Simulation summary

HSE06@PBE predicts that the (100) surface of PdF4 (I41md) (6.6 Å film) has a conduction band minimum below the vacuum level of 8.9 eV.

HSE06@PBE gives the fluorite CaF2(311) surface (9.7-Å-thick slab) a conduction band minimum below the vacuum level of 1.3 eV.

GGA-PBEsol gives the (11-20) surface of Li2NbBiO6 (R-3) (10.4 Å film) a conduction band minimum below the vacuum level of 6.1 eV.

GGA-PBEsol predicts that the ordered PbS0.5Se0.5(11-20) surface (P3m1) (10.1-Å-thick slab) has a conduction band minimum below the vacuum level of 3.0 eV.

HSE06@PBE predicts that the (111) surface of diamond (C) (10.3 Å film with H-terminated surfaces) has a conduction band minimum below the vacuum level of 0.7 eV.

HSE06@PBE predicts that the zinc blende CdSe(110) surface (6.6-Å-thick slab) has a conduction band minimum below the vacuum level of 4.0 eV. As measured, CdSe (P63mc) has an electron affinity of 4.95 eV (approximate value).

DFT-LDA predicts that the HfS4Sn(110) surface (Imma) (5.2-Å-thick slab) has a conduction band minimum below the vacuum level of 5.1 eV.

HSE06 hybrid DFT predicts that a two-dimensional crystal of ordered Sn0.5Ge0.5S0.5Se0.5 (Pm) (4-layer) (remark: doubtful) has a conduction band minimum below the vacuum level of 4.1 eV.